SiO2 [P41212], α-cristobalite structure, in tension along [001], other stresses relaxed
functional: r2SCAN
remark: past the peak, where the crystal may have given way; past the first instability in r2SCAN
separation of the silicon–oxygen neighbours most extended by the load at 52.5% applied tensile strain: 1.841 Å